{"compound": "HCl on the bare palladium (111) surface", "system": "coverage 0.95 per nm², reacted: split into Cl (on Pd) and H (on Pd), 1 Cl-H bond opened", "method": "r²SCAN+rVV10", "remark": "this method missed its lab check", "reactive adsorption energy from the gas (negative if exothermic) [eV]": -1.76}
{"compound": "the reaction CH3CHCH2* → CH2CHCH2* + H* on Cu(111)", "method": "optB88-vdW//rev-vdW-DF2", "remark": "the same calculation in rev-vdW-DF2 missed its lab check", "activation barrier from the adsorbed reactant [eV]": 1.11, "energy of the transition state relative to the gas-phase reactant [eV]": 0.64}
{"compound": "gas-phase dissociation PCl2(NHtBu) → PCl(NHtBu) + Cl", "method": "B2GP-PLYP-D3(BJ)//ωB97X-D3(BJ)", "remark": "not checked against measurements", "bond dissociation energy at 0 K [eV]": 3.40}
{"compound": "monoclinic P21/c ZrO2", "system": "at its own relaxed lattice constants", "method": "r²SCAN", "shortest edge of the pseudocubic cell [Å]": 5.156, "middle edge of the pseudocubic cell [Å]": 5.220, "longest edge of the pseudocubic cell [Å]": 5.337}
{"compound": "Si-Si scission by HF(aq) (Si model cluster: Si(SiH3)2(OH)-SiH3)", "system": "4 extra explicit H2O, [etchant] = 1 M, associative pathway", "method": "PBE0-D3(BJ)/SMD//B3LYP-D4", "remark": "this method missed its lab check", "Gibbs energy barrier at 25 °C (largest rise from the reactants or any minimum reached first) [kJ/mol]": 94.5, "log10 of the Eyring rate per bond in s⁻¹ (25 °C, 1 mol/L of etchant)": -3.8}
{"compound": "bond-breaking step H2O* → OH* + H* on oxygen-precovered molybdenum (110), 10.7 O nm⁻²", "system": "slab cell with a surface area of 1.12 nm²", "method": "harmonic transition-state theory on optB88-vdW//rev-vdW-DF2", "remark": "the same calculation in rev-vdW-DF2 missed its lab check on clean surfaces' barriers; the layer rearranges into a lower form than its reference; the layer has a lower arrangement that the search missed; counts from the reactant's rearranged layer", "log10 of the forward rate constant in s⁻¹ (200 °C)": 5.4, "log10 of the forward rate constant in s⁻¹ (300 °C)": 6.7, "log10 of the forward rate constant in s⁻¹ (400 °C)": 7.6, "log10 of the backward rate constant in s⁻¹ (300 °C, per site at unit coverages)": -1.8}
{"compound": "RuF* → Ru* + F* on B-precovered Ru(0001) (23.6 B/nm²)", "system": "slab cell with a surface area of 1.02 nm²", "method": "RPBE//rev-vdW-DF2", "remark": "this method puts whole depositions too far uphill; the surface itself rearranges; the layer rearranges into a lower form than its reference; the layer has a lower arrangement that the search missed; the search may have missed a lower arrangement of the layer", "reaction energy (each species adsorbed separately) [eV]": -0.72}
{"compound": "dissociation of adsorbed CFC(O)O into adsorbed CC(O)O and F on Rh(211)", "method": "harmonic transition-state theory on r²SCAN+rVV10//rev-vdW-DF2", "remark": "the same calculation in rev-vdW-DF2 missed its lab check on barriers; the slab's lower magnetic state isn't used", "log10 of the forward rate constant in s⁻¹ (200 °C)": 6.6, "log10 of the forward rate constant in s⁻¹ (300 °C)": 7.8, "log10 of the forward rate constant in s⁻¹ (400 °C)": 8.7, "log10 of the backward rate constant in s⁻¹ (300 °C, per site at unit coverages)": -3.2}
{"compound": "gaseous MoCl3Br⁻", "system": "anion of: bromotrichloromolybdenum", "method": "ωB97M-V//ωB97X-D3(BJ)", "ground-state spin multiplicity": 4}
{"compound": "α-cristobalite SiO2(101) surface with 4.9 single silanol groups per nm²", "system": "C atom (in C7H20HfN3; bonded to 2 H, N and C; one of 2 alike) of the adsorbed product of the step O-Hf(NEtMe)3* + MeNH2 → O-Hf(NHMe)(NEtMe)2* + HNEtMe (earlier: Hf(NEtMe)4 binds at O-H and loses NEtMe as HNEtMe), adsorbed at an areal density of 0.61/nm²", "method": "HSE06 ΔSCF on r²SCAN+rVV10 geometries", "remark": "not checked against measurements; the product may have lower forms", "core-level C 1s binding-energy shift (relative to C bonded to 2 H, N and C in gaseous Hf(NEtMe)4) [eV]": -0.19}
{"compound": "gas-phase dissociative electron attachment e⁻ + HfCp2H → HfCpH + Cp⁻", "method": "r²SCAN-D4//ωB97X-D3(BJ)", "remark": "not checked against measurements; a ground state's spin is unsure; a structure keeps a stray imaginary mode", "thermochemical threshold energy at 0 K [eV]": 3.14}
{"compound": "bare (111)-oriented iridium surface", "system": "F atom (bonded to Ti; one of 2 alike) of intact adsorbed TiF4, adsorbed at an areal density of 0.98/nm²", "method": "RPBE ΔSCF on r²SCAN+rVV10 geometries", "remark": "its lab check passed, but had no case like this", "core-level F 1s binding energy (from the Fermi level, calibrated to one measured line) [eV]": 683.29}
{"compound": "scission of chemisorbed CH2CH into adsorbed CH2C and adsorbed H on CsCl-type RuSi(110) with Ru/Si termination", "method": "rev-vdW-DF2", "remark": "not checked against measurements", "reaction energy (each species adsorbed separately) [eV]": 0.04}
{"compound": "amorphous In-Ga-Zn oxide (In:Ga:Zn = 5:1:6)", "system": "O atom (neighbours Zn at 1.91 Å (which has 4 O), Zn at 1.97 Å (4 O), Zn at 2.01 Å (5 O), In at 2.30 Å (6 O); 2.37 Å from the defect) with the most spin in its sphere at interstitial H (charge 0; as H on metal; nearest metals Zn at 1.6 Å, Zn at 1.8 Å, Zn at 2.4 Å, Zn at 3.2 Å and Zn at 3.3 Å)", "method": "HSE06 on r²SCAN geometries", "remark": "a learned potential made the glass; the structure isn't a minimum in HSE06; this form is never the stable one in HSE06", "net s spin on the atom (in its PAW sphere) [electrons]": 0.006, "net p spin on the atom (in its PAW sphere) [electrons]": 0.261}
{"compound": "conversion of adsorbed CoCl2 and adsorbed SiH3 into adsorbed CoCl and adsorbed SiH3Cl on Si-terminated CoSi2(111)", "method": "harmonic transition-state theory on r²SCAN+rVV10//rev-vdW-DF2", "remark": "the same calculation in rev-vdW-DF2 missed its lab check on barriers; only an estimate, as no saddle converged; further bonds break past the saddle", "log10 of the forward rate constant in s⁻¹ (200 °C, per site at unit coverages)": 3.7, "log10 of the forward rate constant in s⁻¹ (300 °C, per site at unit coverages)": 5.7, "log10 of the forward rate constant in s⁻¹ (400 °C, per site at unit coverages)": 7.0, "log10 of the backward rate constant in s⁻¹ (300 °C, per site at unit coverages)": 13.1}
{"compound": "one Al atom on free-standing monolayer 1H-MoS2 with a vacancy of one Mo and three of its S neighbours (cut from the upper face)", "system": "where it lands from above", "method": "r²SCAN+rVV10", "Bader charge of Al [e]": 1.97, "Hirshfeld moment of Al [μB]": 0.05, "net spin moment [μB]": 1, "shortest Al-S distance [Å]": 2.22, "shortest Al-Mo distance [Å]": 2.67}